formula & space group & theory & polycrystalline longitudinal sound velocity [km/s] & transverse elastic wave velocity in the polycrystal [km/s] & Debye temperature derived from elastic moduli [K] \\
\hline
AuCu4Sb & No. 216 & PET-OMat-S (machine-learned potential) & 3.918 & 1.804 & 246.5 \\